formula & symmetry & case & method & computed energy band gap [eV] \\
\hline
Tl$_2$TeCl$_6$ & Fm$\bar{3}$m & uniaxially strained by -1% along [001] & DFT-LDA & 2.1 \\
Ag3Cd & Pnnm & +0.5% biaxial strain in the (100) plane & DFT (PBEsol) & 0.0 \\
Mg6CdZnO8 & P4/mmm & -0.75% biaxial strain in the (001) plane & HSE06@PBE & 2.7 \\
Pd$_2$CoRuSi$_8$ & P4mm & - & DFT (PBE) & 0.0 \\